Computed values

r2SCAN meta-GGA run on Mo in place of Al at the Σ = 9 (221) symmetric tilt grain boundary (tilt axis [1-10]) in CsCl-type NiAl, solute swapped for an Al atom 0.2 Å from the plane of the boundary, one per 0.74 nm² of boundary area (remark: not checked against measurements) finished: segregation energy relative to a substitutional site in bulk NiAl (negative = favorable segregation) = -0.49 eV
r2SCAN meta-GGA run on Ta substituting for Ni at the coincidence interface of NiAl(110) with bcc Ta(110), interfacial solute density of one atom per 0.70 nm², 2:3 surface cells in coincidence at 0°, tantalum layer strained by 0.1% and 0.1% (remark: not checked against measurements; an idealized interface, with no sites tried inside the Ta) finished: segregation energy at the most stable site, relative to a substitutional site in bulk NiAl (negative = favorable segregation) = -1.21 eV